Calculated properties

[DFT-PBEsol] perovskite SrTiO3 with 1 Ca for Sr in 8 formula units, stress-free (remark: not checked against measurements): energy relative to 0.875 perovskite SrTiO3 + 0.125 perovskite CaTiO3 = 28.8 meV per formula unit
[rev-vdW-DF2//r2SCAN+rVV10] amorphous Al2O3 with 7.2 OH per nm², H2 adsorbed on a full inhibitor layer of acetylacetone (enol) (bound by Hacac + OH* → C5H7O2* + H2O; 3.6 per nm²), 1.11 nm² cell (remark: r2SCAN+rVV10 missed its lab check on layers' densities and losses; one patch of a glass that a learned potential made; the slab has a lower form): molecular adsorption energy (negative if bound) = -0.14 eV
[transition-state theory on rev-vdW-DF2//r2SCAN+rVV10] bare Ru(0001), reaction Hf(NMe2)4 → C8H23HfN4* + H* (by C-H scission; Hf(NMe2)4 = tetrakis(dimethylamido)hafnium) at a full inhibitor layer of acetylacetone (enol) (bound by Hacac → C5H7O2* + ½ H2; 2.5 per nm²), 1.57 nm² cell, gas at 10 Pa (remark: not checked against measurements; assumes that the H is carried off; the inhibitors move aside, over an unknown barrier; with estimated vibrations): log10 of the net rate per site in s⁻¹, ignoring competing reactions (150 °C) = -9.2, log10 of the net rate per site in s⁻¹, ignoring competing reactions (250 °C) = -8.7, log10 of the net rate per site in s⁻¹, ignoring competing reactions (350 °C) = -8.3
[RPBE//r2SCAN+rVV10] (10-10) surface of AlN with one NH2 group on each outermost aluminum atom and one hydrogen atom on each outermost nitrogen atom, reaction N-AlMeCl* + NH2 → N-AlCl(CH2)* + NH3 (hydrogen abstraction by a radical; following N-H* + AlMe2Cl → N-AlMeCl* + CH4; the grafted Al is bonded to one N and one NH2 of the surface), simulation cell of area 0.93 nm² (remark: not checked against measurements): reaction energy (from the separated reactants to the separated products) = -0.50 eV, reaction energy (from the separated reactants to the adsorbed products, before desorption) = -0.52 eV, desorption energy of the gaseous product = 0.02 eV
[RPBE//r2SCAN+rVV10] a-HfF4, reaction Hf(acac)2* + F* + Hacac(g) → Hf(acac)3* + HF(g) at a top Hf atom (originally bonded to 6 F), cell area 1.39 nm² (remark: not checked against measurements; a state may be metastable; crowded by its periodic images; includes a rearrangement of the surface; one site of one small amorphous model): reaction energy of the ligand's uptake = 1.51 eV
[harmonic transition-state theory on optB88-vdW//rev-vdW-DF2] *BH2N(C(CH3)(NCH3))(CH3) → *Me-amd + *BH2 over Cu(111), Me-amd: N,N'-dimethylacetamidinate (remark: the same calculation in rev-vdW-DF2 missed its lab check on barriers): log10 of the forward rate constant in s⁻¹ (200 °C) = 2.3, log10 of the forward rate constant in s⁻¹ (300 °C) = 4.3, log10 of the forward rate constant in s⁻¹ (400 °C) = 5.7, log10 of the backward rate constant in s⁻¹ (300 °C, per site at unit coverages) = 11.9, log10 of the reaction probability per collision from the gas (300 °C) = -4.6
[HSE06 (partly with r2SCAN force constants) + T-matrix and Boltzmann transport] zinc-blende GaAs (F-43m), Ge on As's site, charge -1, no free-carrier scattering, 1e20 defects/cm³ (remark: the same calculation in r2SCAN missed its lab check on dopants that give free carriers; the defect's scattering is probably a little low; the change in the bonds probably reaches beyond the atoms calculated): mean phonon-defect scattering rate from the force-constant change alone (0.5 THz) = 0.0013 ns⁻¹, mean phonon-defect scattering rate from the force-constant change alone (1 THz) = 0.027 ns⁻¹, mean phonon-defect scattering rate from the force-constant change alone (1.5 THz) = 0.28 ns⁻¹, mean phonon-defect scattering rate from the force-constant change alone (2 THz) = 4.8 ns⁻¹, mean phonon-defect scattering rate from the force-constant change alone (3 THz) = 7.0 ns⁻¹, mean phonon-defect scattering rate from the force-constant change alone (4 THz) = 0.25 ns⁻¹
[DFT (LDA)] Sr4Ti3O10 in the Ruddlesden-Popper structure, (001) film at +1% biaxial strain, space group Cmce (remark: not checked against measurements; one mode may be slightly unstable): strain energy relative to the stress-free cell = 39.0 meV per formula unit, mean in-plane stress (positive if tensile) = 3.0 GPa
[DFT-PBEsol] RuAl (Pm-3m), Mg on Ru's site (remark: not checked against measurements): formation energy relative to that of Mg's most stable site (extreme Ru-rich limit, where a native defect costs no energy) = 1.07 eV, formation energy relative to that of Mg's most stable site (extreme Al-rich limit, where a native defect costs no energy) = 0.00 eV, formation energy relative to that of Mg's most stable site (chemical potentials midway between their two extremes) = 0.00 eV
[PBEsol on r2SCAN geometries] atomic Al incorporated interstitially in a-C:H ([H] = 36 at.%), average of the lowest-energy sites of the cells (remark: not checked against measurements; the glass is a bond-switching model; charge or spin leaves the guest in some cells; an electronic state is unsure): transition level above valence band (+1/0) = 0.63 eV
[r2SCAN + T-matrix and Boltzmann transport] 4H-SiC (P63mc), vacancy on Si's site, 4H polytype, hexagonal (h) Si site, charge +2, no free-carrier scattering, 1e20 defects/cm³ (remark: this method missed its lab check on dopants that give free carriers; the defect's scattering is probably a little low; the change in the bonds probably reaches beyond the atoms calculated; a lower structure may have been missed; this charge state may not be the stable one; sensitive to a small gap between the defect's levels): lattice thermal conductivity at 300 K (perpendicular to c) = 144 W/(m K), lattice thermal conductivity at 300 K (along c) = 132 W/(m K)
[LAK ΔSCF on r2SCAN geometries] a-InGaZnO4 (low density, 4.75 g/cc), In atom (with a share of the trapped electrons; neighbours O at 2.15, 2.19 and 2.33 Å; nearest metal In at 2.87 Å; 2.96 Å from the defect) at an O vacancy holding one H (charge -1; as H on metal; the missing O was bonded to 2 In, 1 Ga and 1 Zn; nearest metals Ga at 1.7 Å, Zn at 2.6 Å, In at 2.6 Å, In at 3.0 Å and Zn at 3.4 Å) (remark: not checked against measurements; a learned potential made the glass; it may ionize in a larger cell; metals trap two of the electrons, and in HSE06 such forms are almost never as stable as charge +1; includes a lasting rearrangement of the glass; without the cell's charged background, about 0.2 eV higher per unit of positive charge): core-level In 3d binding-energy shift (relative to its element's mean in the defect-free film) = -0.68 eV
[scalar-relativistic MP2] free pair of neutral nitrogen and technetium atoms, energies in the center-of-mass system, collision at zero impact parameter, lowest state found (remark: not checked against measurements): distance of closest approach (at 1 eV) = 1.251 Å, distance of closest approach (at 3 eV) = 1.217 Å, distance of closest approach (at 10 eV) = 1.131 Å, distance of closest approach (at 30 eV) = 0.995 Å, distance of closest approach (at 100 eV) = 0.809 Å, distance of closest approach (at 300 eV) = 0.627 Å
[r2SCAN+rVV10] SiH3 adsorbate on a clean NiSi(010) substrate, space group Pnma (No. 62, standard setting), b shortest, molecular adsorption, coverage 0.89 nm⁻² (remark: not checked against measurements; the thin slab distorts; the surface is metastable, as it has a lower form; at best metastable, as a reacted form is lower in r2SCAN+rVV10): adsorption energy (negative if bound) = -2.74 eV
[optB88-vdW//rev-vdW-DF2] COOH(ads) → CO2(ads) + H(ads) on Si-terminated tetragonal WSi2(112) (remark: not checked against measurements): reaction energy (each species adsorbed separately) = -0.91 eV
[PBE0-D3(BJ)//ωB97X-D3(BJ)] dissociative attachment process e + YBr2 → Br + YBr⁻ in the gas phase (remark: not checked against measurements): thermochemical threshold energy at 0 K = 3.65 eV
[a collision-limit estimate on PBE0-D3(BJ)] gas-phase reaction Hf(OH) → Hf + OH (remark: not checked against measurements; spin-orbit coupling is treated only roughly): log10 of an upper bound on the high-pressure rate constant in s⁻¹ (200 °C) = -41.9, log10 of an upper bound on the high-pressure rate constant in s⁻¹ (300 °C) = -31.9, log10 of an upper bound on the high-pressure rate constant in s⁻¹ (400 °C) = -24.9
[DFT-r2SCAN] amorphous Ga2O3, Ga atom (bonded to 5 O; to 4 O without the defect; 3.85 Å from the defect) at interstitial H (charge -1; as a hydroxyl; nearest metals Ga at 2.2 Å, Ga at 2.7 Å, Ga at 3.0 Å, Ga at 3.2 Å and Ga at 3.3 Å) (remark: such values missed their lab check; a learned potential made the glass; metals trap two of the electrons, and in HSE06 such forms are almost never as stable as charge +1; includes a lasting rearrangement of the glass): quadrupole coupling C_Q of ⁷¹Ga = 26.2 MHz, field-gradient asymmetry η = 0.28
[scalar-relativistic r2SCAN] free pair of neutral zinc and iridium atoms, μ < 0 if Ir is δ−, lowest-energy electronic solution found: dipole moment (0.35 Å apart) = -2.44 D, dipole moment (0.4 Å apart) = -2.12 D, dipole moment (0.45 Å apart) = -1.22 D, dipole moment (0.5 Å apart) = 0.74 D, dipole moment (0.6 Å apart) = 2.37 D, dipole moment (0.7 Å apart) = 2.14 D
[harmonic transition-state theory on optB88-vdW//rev-vdW-DF2] reaction AlCpI* → Al(Cp)* + I* on Al/Co-terminated CoAl(110) (remark: the same calculation in rev-vdW-DF2 missed its lab check on barriers; close to its periodic image, so may depend on the cell's size; an earlier saddle may be higher): log10 of the forward rate constant in s⁻¹ (200 °C) = 8.4, log10 of the forward rate constant in s⁻¹ (300 °C) = 9.0, log10 of the forward rate constant in s⁻¹ (400 °C) = 9.5, log10 of the backward rate constant in s⁻¹ (300 °C, per site at unit coverages) = 4.2
[CCSD(T)//ωB97X-D3(BJ)] dissociative attachment process e + TeO2F2 → F + TeO2F⁻ in the gas phase (remark: not checked against measurements): thermochemical threshold energy at 0 K = -0.76 eV
[r2SCAN on r2SCAN+rVV10 geometries] (-111)-oriented monoclinic HfO2 after surface hydroxylation (2.3 × 10¹⁴ terminal and 2.3 × 10¹⁴ bridging OH groups/cm²), surface Hf atom (bonded to 6 O, and to O of the adsorbate; 1.8 Å below the adsorbate-free surface's top heavy atom; one of 2 alike) beside the adsorbed product of the step O-H* + SiPh(OMe)3 → O-SiPh(OMe)2* + MeOH, adsorption density 0.76 nm⁻² (remark: the product may have lower forms): Bader charge of Hf (ground state) = 2.66 e, Bader charge of Hf (with the core hole, counting its charge) = 2.81 e
[r2SCAN+rVV10 on rev-vdW-DF2 geometries] clean TiN(100) surface, ordered monolayer of the amine C18H39N (R-NH2 → RNH2*, R = octadecyl), 3.74 molecules per square nanometre, with 1 in the computational cell (remark: this kind of calculation missed its lab check; such changes were mostly too negative): change in work function on coating = -1.50 eV
[r2SCAN+rVV10] Si0.5Ge0.5(100)-(2×1), with one H on each dimer atom, etch step (*Si)2(*SiH)GeF + HF(g) → (*Si)2GeF2 + *SiH2 (HF breaking the Ge-Si dimer bond), four-coordinate germanium site, initial bond distances 1.76 Å to fluorine and 2.40, 2.41 and 2.45 Å to silicon, 1.22 nm² cell (remark: not checked against measurements; one random arrangement of the alloy): adsorption energy before reaction (negative if bound) = -0.48 eV, reaction energy (from the separated reactants to the product) = -0.77 eV